DFT results

| compound | symmetry | theory | result |
|---|---|---|---|
| LiMoO3 | Imm2 | r2SCAN meta-GGA | net spin moment 0.00 μB per atom |
| potassium iodide | Cmcm, No. 63 | r²SCAN+rVV10 | net spin moment 0.00 μB per atom |
| CuMgNaTe2 | P3m1, No. 156 | r²SCAN+rVV10 | net spin moment 0.00 μB per atom |
| Al3BMo2Zr3 | Cmcm, No. 63 | r2SCAN meta-GGA | E_form -0.34 eV atom⁻¹ |
| SbSnTe | P4/nmm, No. 129 | r²SCAN, from the optical spectrum | Drude plasma energy ħω_p 3.38 eV |
| FeLa2NaO6 | R-3, No. 148 | derived from r²SCAN+U and from harmonic phonons (PBEsol) | harmonic volumetric lattice heat capacity CV/V at 298 K (PBEsol) 2.70 MJ/(m³·K) |
| I6MnPt | R-3, No. 148 | r²SCAN+U | density 6.12 g/cm³; formation energy with respect to competing phases 108 meV atom⁻¹ |
| sulvanite-type copper tantalum selenide | - | r2SCAN meta-GGA | mh* along the heaviest direction 0.826 m0; VB1–VB2 splitting at the VBM 0.00 eV |